Computed values

Q: What does HSE06 give for the (110) surface of RuWO5 in Pmma (4.0 Å film) (remark: doubtful: it includes the strain energy of another functional's geometry)?
A: The surface energy per unit area is 1.33 J/m².

Task: estimate the PBEsol+D3(BJ) result for a phosphorus substitutional on tellurium (P(Te)) (site 2 of 4) in Sb6S2Te7 in C2/m (1 of 21 replaced) (remark: doubtful: the cells may differ in a second way, such as a distortion that only some of them made, so their differences needn't come from the stated change).
Answer: theoretical maximum bandgap in the neighbourhood of the Fermi energy 0.211 eV